First-principles data

According to DFT-PBE, a neutral missing N atom (next to 3 Al and 1 In) in InAlN2 (space group R3m) (28-atom simulation cell) has an average outward movement of the atoms coordinating the defect site of 0.107 Å and a maximum host-atom displacement of 0.336 Å.
According to PBE+D3(BJ), a neutral Se-on-S antisite in W2SSe3 (space group P-6m2) (36-atom simulation cell) has an average outward movement of the atoms coordinating the defect site of 0.042 Å and a maximum host-atom displacement of 0.046 Å.
At the DFT-PBEsol level, a neutral Cd-on-Te antisite (site 2 of 3) in CdHg5Te6 (space group P31m) (36-atom simulation cell) shows an average outward movement of the atoms coordinating the defect site of -0.005 Å and a maximum host-atom displacement of 0.148 Å.
According to DFT-PBEsol, a neutral missing B atom (site 1 of 3) in AlB5N6 (space group R3) (48-atom simulation cell) has an average outward movement of the atoms coordinating the defect site of 0.138 Å and a maximum host-atom displacement of 0.369 Å.
At the rVV10 level, a neutral missing Nb atom in NbMoTe4 (space group P-6m2) (24-atom simulation cell) shows an average outward movement of the atoms coordinating the defect site of 0.002 Å and a maximum host-atom displacement of 0.100 Å.
According to DFT-PBE, a neutral Al-on-In antisite in InAl2PAs2 (space group Cm) (30-atom simulation cell) has an average outward movement of the atoms coordinating the defect site of -0.148 Å and a maximum host-atom displacement of 0.151 Å.
At the DFT-PBEsol level, a neutral Te-on-Se antisite (site 3 of 4) in Pb4SnSe4Te (space group Cm) (30-atom cell) shows an average outward movement of the atoms coordinating the defect site of 0.101 Å and a maximum host-atom displacement of 0.104 Å.
According to DFT-PBE, a neutral missing Na atom in K2NaGaP2 (space group C2/c) (24-atom simulation cell) has an average outward movement of the atoms coordinating the defect site of -0.079 Å and a maximum host-atom displacement of 0.280 Å.